Computed values

Sc2CeRb3Se6 (C2/m) by r2SCAN+rVV10 shifted to the HSE06 gap => refractive index at long wavelengths 2.13, electronic permittivity 4.53, refractive index at 589 nm 2.20, birefringence at long wavelengths 0.103, birefringence at 589 nm 0.124, onset of direct absorption at 1 per μm 3.07 eV